Simulation summary

wurtzite GaN [P63mc], Be on Ga's site next to Mn on Ga's site, charge -1, spin 2, about Cs symmetry, nucleus: Mn with 4 N at 1.92 to 2.04 Å, part of the defect and with the most spin by DFT-HSE06 (remark: not checked against measurements) → ⁵⁵Mn NQCC (eQV_zz/h) 77.1 MHz, asymmetry parameter of the electric-field-gradient (EFG) tensor 0.73